DFT results

formula  space group  method  remark  result
SrMgBe2H8  P-3, No. 147  r²SCAN  -  E_above_hull 2 meV atom⁻¹; E_coh 2.83 eV per atom; crystal density 1.89 g/cm^3
Rb3CuMn2Cl9  C2/m, No. 12  r2SCAN+U shifted to the HSE06 gap  -  RI at 589 nm (15° from the c axis) 1.81; principal refractive index at 589 nm (13° from a) 2.19; real part of the refractive index for E ∥ b at 589 nm 3.52
FePt5  Amm2  r²SCAN  -  net magnetic moment μ 0.87 Bohr magnetons per atom
MnSbO4  Cmmm  r2SCAN+U+rVV10  -  electron effective mass 7.00 m0
Heusler TbPd2Sn  -  r²SCAN  4f levels left out  theoretical VBM–CBM gap 0.00 eV
Sr2MnWO6  C2/m, No. 12  r2SCAN+U shifted to the HSE06 gap  -  refractive index at 589 nm nearly normal to the ac plane 2.18; principal refractive index at 589 nm (18° from a) 2.19; RI at 589 nm (52° from the c axis) 2.20
Ba2LaHfO6  C2/m, No. 12  r²SCAN  -  PDOS(E_F) of barium 5d orbitals per eV per atom of Ba 0.049; PDOS(E_F) of lanthanum 5d orbitals per eV per atom of La 0.029; PDOS(E_F) of lanthanum 4f orbitals per eV per atom of La 0.10; PDOS(E_F) of hafnium 5d orbitals per eV per atom of Hf 0.016; PDOS(E_F) of oxygen 2p orbitals per eV per atom of O 0.98
arsenic dioxide  P21/m, No. 11  HSE  -  theoretical E_g (direct) 5.12 eV; theoretical band gap with SOC 4.94 eV